Calculated properties

SnSb2Te4, Bi substituting for Sn in a sheet, under +1% of biaxial strain in its plane, 1 in 4 | PBE+D3(BJ) (remark: doubtful: it includes the strain energy of another functional's geometry) | ΔE_sub 0.80 eV
chalcopyrite InCuS2, silver atom occupying a copper lattice site, 1 in 8 | DFT (PBE) | ΔE_sub 0.33 eV
Zr4WC5 [R-3m], Ti substituting for Zr (site 1 of 2), 1 in 16 | DFT (PBE) | ΔE_sub 0.29 eV
ordered Ge1.5Si1.5N4 [P-6, hexagonal], sulfur atom occupying a nitrogen lattice site (next to 2 Ge and 1 Si), 1 in 16 | DFT (PBE) (remark: doubtful: it includes the strain energy of another functional's geometry) | ΔE_sub 3.56 eV
AlGa5N6 [P3m1, trigonal], germanium atom occupying a nitrogen lattice site (site 1 of 6), 1 in 24 | DFT (PBEsol) | ΔE_sub 5.58 eV
β-Si3N4, aluminum atom occupying a silicon lattice site, 1 in 12 | PET-OMat-S+D3(BJ) (machine-learned potential) | ΔE_sub 1.08 eV
GeSi2C2Sn [P3m1, trigonal], indium atom occupying a silicon lattice site (site 2 of 4), 1 in 12 | PET-OMat-S (machine-learned potential) | ΔE_sub 1.46 eV
Zn2MgO3 [P3m1, trigonal], iron atom occupying a zinc lattice site (site 2 of 4), 1 in 12 | DFT (PBEsol) | ΔE_sub 1.43 eV
In2SbBi, Si substituting for Bi (site 2 of 3) in a sheet, 1 in 6 | DFT (PBEsol) (remark: doubtful) | ΔE_sub 1.25 eV
zinc-blende SnC [F-43m], Ga substituting for Sn, 1 in 16 | DFT (PBEsol) | ΔE_sub 0.25 eV
ordered Ta0.5Nb0.5Al3 [Cmmm, orthorhombic], tungsten atom occupying a niobium lattice site, under -0.75% of biaxial strain in the (010) plane ({001} on the underlying tetragonal axes), 1 in 4 | DFT (PBEsol) | ΔE_sub 1.17 eV
C54 TiSi2 [Fddd], Sn substituting for Si, under +2.4% of biaxial strain in the (001) plane, 1 in 24 | SevenNet-l3i5 (machine-learned potential) | ΔE_sub 0.90 eV